* trigonal CK$_2$Sn$_2$Te (#156): DFT (PBEsol) (remark: without LO-TO splitting) top optical phonon 419 cm-1
* rhombohedral C$_3$Nb$_2$Ta$_2$ (#160): DFT (PBEsol) (remark: without LO-TO splitting) top optical phonon 698 cm-1